Formula	Symmetry	Case	Functional	Electron affinity [eV]
MgCd2Hg2S5	I-4m2	(100) surface, 6.2 Å film	DFT (LDA)	4.2